Computed values

When Hg5CdS2Se4 (space group P1, #1) is calculated with B3PW91 (remark: doubtful: it includes the strain energy of another functional's geometry), the energy of mixing from Cd3SSe2 and Hg3SSe2 in the Cc structure is 3.507 meV/atom.